Simulation summary

LDA + Kubo-Greenwood on PBEsol geometries gives disorder due to antisite defects in OsAl [Pm$\bar{3}$m] (long-range order parameter 0.00, where 1 is ordered and 0 random, begun with parallel moments, atoms at rest, averaged over directions) (remark: not checked against measurements; run without spin, though such a defect may be magnetic; the lattice partly rebuilt itself on relaxing; a cell changed shape, which a film might not allow; relaxed without spin) a residual resistivity of one spin channel alone (spin parallel to the starting moments) of 380 μΩ cm and a residual resistivity of one spin channel alone (spin antiparallel to the starting moments) of 380 μΩ cm.

LDA + Kubo-Greenwood on PBEsol geometries gives scandium atoms randomly occupying aluminum lattice sites in ScAl [Pm$\bar{3}$m] (6.1 per 100 lattice sites, or 12% of the Al sites, begun with parallel moments, atoms at rest, averaged over directions) (remark: relaxed without spin) a residual resistivity of one spin channel alone (spin parallel to the starting moments) of 290 μΩ cm and a residual resistivity of one spin channel alone (spin antiparallel to the starting moments) of 290 μΩ cm.